Co4 Ni1 Rh3 (space group Pmm2) by r2SCAN meta-GGA -> magnetic moment per atom 1.36 μB per atom
COS (space group R3m), at 1.5 GPa by r²SCAN+D3(BJ) -> theoretical band-gap energy 4.81 eV